Simulation summary

We ran GGA-PBE on Al substituting for Ge in SiGe [Iba2] (1 in 16) and found that its unit-cell parameter a is 6.841 angstrom, its length of lattice vector b is 6.844 angstrom, its cell length c is 6.844 angstrom, its ⟨d⟩ from the doped site to its 4 NNs is 2.488 angstrom and its per-atom volume change ΔV/V_0 is 0.029 %.